We ran DFT-HSE06 on O vacancy with added S near the amorphous ZrO2/amorphous Al2O3 interface (distance from interface 1 into the amorphous Al2O3: 0.1 Å) (remark: one site in one model; a metastable level; the passivant doesn't stay bonded at the defect; the defect moves or rebonds away from this site; includes a wider rearrangement of the stack; an unsure charge correction; this method missed its lab check) and found that its thermodynamic charge-state transition energy (+6/+5) measured from the valence band top of amorphous ZrO2 is 3.11 eV.